DFT results

[optB88-vdW] BaPd6Si4 in P-6m2, neutral Si-on-Pd antisite (11-fold site), 33-atom cell: density of states within about 0.4 eV of the Fermi energy = 0.416 states/eV per atom
[vdW-DF2] hexagonal Ni2PTe2 in P6_3/mmc, Pt_Ni defect, substituted fraction x = 1/12: density of states within about 0.4 eV of the Fermi energy = 0.567 states/eV per atom
[HSE03] Sc5In2Al in Fmmm, Zn substituting for Al, 1 in 4: density of states within about 0.4 eV of the Fermi energy = 0.861 states/eV per atom
[PBEsol] Ta3V2Re6Si in Cmmm: density of states within about 0.4 eV of the Fermi energy = 0.441 states/eV per atom, mixing energy relative to V5Re6Si and Ta5Re6Si in the Cmmm structure = 35.34 meV atom⁻¹